crystal; space group; case; experiment; method; remark; result
W3VCrN5; R3m; under 4.5 GPa; -; hybrid DFT (HSE06); not the ground state; calculated Eg 0.00 eV
Cl (elemental chlorine); Cmce; -; -; r2SCAN+D3(BJ); -; frequency of the lowest Γ-point optical mode (negative values denote imaginary frequencies) 47.64 cm^-1
litharge (plumbous oxide); -; +2% uniaxial deformation along [100], cell otherwise fixed; -; hybrid DFT (HSE06); -; CBM effective mass 0.33 m_e
MnInAl2; I4/mmm; -; -; HSE12s; -; net magnetization 1.03 μB/atom
Na9AsTe3; Pm-3m; -; -; HLE17; -; CBM effective mass 0.26 m_e
AgZn5; F-43m; -; -; WC; -; near-Fermi-level density of states (DOS, window half-width ≈ 0.2 eV) 0.308 states/eV per atom
Ta4TiV3Fe4; P2/m; -; -; DFT (r2SCAN); -; "near-Fermi-level density of states (DOS, window half-width ≈ 0.4 eV) 1.007 states/eV per atom; GH 88.56 GPa; VRH Young's modulus 235.9 GPa; isotropic Poisson ratio (VRH) 0.332; longitudinal sound velocity vl (polycrystalline) 5.541 km s⁻¹; transverse elastic wave velocity in the polycrystal 2.780 km s⁻¹"
NiPbH6; R-3m; (10-10) biaxial strain, ε∥ = +2.4%, ε⊥ = 0; -; DFT (r2SCAN); -; calculated minimum direct band gap 2.688 eV
Lu2Ni4InSi3; P-4m2; lattice parameters set to La2Ni4InSi3 values; -; DFT (PBEsol); -; near-Fermi-level density of states (DOS, window half-width ≈ 0.2 eV) 0.568 states/eV per atom
TiNb3Co8; P3m1; -; -; DFT (PBEsol); -; atomic volume 12.1 Å³ per atom
Pb2GeO4 (lead orthogermanate); I4/mmm; lattice parameters set to Ca2GeO4 values; -; MS0; -; "photon energy at which the absorption coefficient reaches 10 μm⁻¹ 2.684 eV; optical reflectance for 589 nm light 23.00 %; index of refraction at 589 nm 2.843; Im(ñ) at 589 nm 0.000; index of refraction at 193 nm 2.665; Im(ñ) at 193 nm 1.643"
Pb3CdSe2Te2; R-3m; +0.75% equibiaxial strain in (11-20); -; GFN1-xTB (tight binding); -; "energy relative to the unstrained structure 0.917 meV per atom; mean in-plane normal stress in the tension-positive convention 0.693 GPa"
TiMo2S2Se4; P3m1; -; -; rev-vdW-DF2; -; atomic volume 20.5 Å³ per atom
CaMgSb2; I4/mmm; -; -; SG4; -; bulk elastic modulus 42 GPa
KUCuS3; Cmcm; under uniaxial strain of +1% in the [001] direction; -; DFT (r2SCAN); -; net magnetization 0.33 μB/atom
V2CoAl; Immm; -; -; DFT (PBEsol); -; calculated Eg 0.00 eV
Sc5RhNi4; P4/mmm; -; -; vdW-DF-C09; doubtful: it includes the strain energy of another functional's geometry; ΔEf -0.60 eV per atom
TeSe3O; P1; under uniaxial strain of +1.5% in the [010] direction; -; DFT (PBEsol); -; "longest O–X distance (X = first-shell neighbor) 2.148 Å; average lateral strain -0.251 %"
Zr2Si (dizirconium silicide); I4/mcm; under uniaxial strain of +1.5% in the [001] direction; -; DFT (LDA); -; near-Fermi-level density of states (DOS, window half-width ≈ 0.2 eV) 0.598 states/eV per atom
NaAuH2S2; Pm; -; -; GW (G0W0 from PBE); -; calculated minimum direct band gap 2.168 eV
TiNiCo2; P4/mmm; lattice parameters set to TiRhCo2 values; -; AM05; -; net magnetization 0.44 μB/atom
Pb5CdSeTe5; P3m1; -; -; DFT (PBEsol); -; CBM effective mass 0.16 m_e
Np3Se4; I-43d; -; a = 8.83 Å (Th3P4 type); DFT (PBEsol); -; "unit cell dimension a 8.545 Å; D_calc 10.93 g/cm3; average nearest-neighbour interatomic distance 2.891 Å; smallest first-neighbour distance of selenium 2.891 Å; longest Se–X distance (X = first-shell neighbor) 3.245 Å"
cubic SrMoO3; Pm-3m; -; -; DFT (r2SCAN); -; atomic volume 12.5 Å³ per atom
Rh4CuAl3; R-3m; -; -; BLYP; -; near-Fermi-level density of states (DOS, window half-width ≈ 0.2 eV) 0.356 states/eV per atom
VI3; C2/m; -; VI3 (phase not stated): formation enthalpy -64.7 kcal/mol (298 K); HSE06+D3(BJ); doubtful: it includes the strain energy of another functional's geometry; ΔEf -1.14 eV per atom
Ta2V2CrRh; Pm; -; -; r2SCAN+rVV10; -; atomic volume 14.5 Å³ per atom
NaAu3HfTe4; P-43m; +3.6% biaxial strain in the (001) plane; -; hybrid DFT (HSE06); -; "D_calc 7.441 g/cm3; average nearest-neighbour interatomic distance 2.791 Å; smallest first-neighbour distance of tellurium 2.725 Å; longest Te–X distance (X = first-shell neighbor) 3.019 Å; strain along the (001) plane normal -3.648 %"
MgZn4S3Se2; Imm2; -; -; hybrid DFT (HSE06); -; calculated Eg 2.95 eV
Rb2GeClBr5; I4mm; +1.6% biaxial strain in the (001) plane; -; PBEsol+D3; -; CBM effective mass 0.45 m_e
MnFe2Cd; P4/mmm; -; -; DFT (LDA); -; "near-Fermi-level density of states (DOS, window half-width ≈ 0.2 eV) 1.090 states/eV per atom; mean Fermi speed 2.731 10⁵ m/s; spin polarization P close to the Fermi level 10.43 %; maximum local spin moment 2.293 Bohr magnetons"
C12H4I4Se2S4; P-1; -; -; ωB97X; -; calculated Eg 3.46 eV